crystal  case  functional  remark  result
amorphous In-Ga-Zn oxide (In:Ga:Zn = 1:3:2)  H atom (neighbours In at 1.69 Å (which has 4 O), Ga at 2.15 Å (4 O), In at 2.20 Å (4 O); nearest O at 2.37 and 2.48 Å; H at 2.20 Å) at an O vacancy holding two H (charge 0; as two H on metals; the missing O was bonded to 2 In and 1 Ga; nearest metals In at 1.8 Å, Ga at 1.8 Å, In at 2.3 Å, Ga at 3.1 Å and Ga at 3.2 Å)  LAK on r²SCAN geometries  such values missed their lab check, which had only other elements; a learned potential made the glass  NQCC C_Q for ²H 0.079 MHz; EFG asymmetry parameter η 0.13
cubic (zinc blende) Al<sub>0.67</sub>Sc<sub>0.33</sub>N with 12.5 cation% substitutional Ca and compensating N vacancies (4.17% of N sites)  σ = 0, single SQS configuration, Al<sub>26</sub>Sc<sub>16</sub>Ca<sub>6</sub>N<sub>46</sub>  DFT (LDA)  not checked against measurements  a-axis length 4.592 Å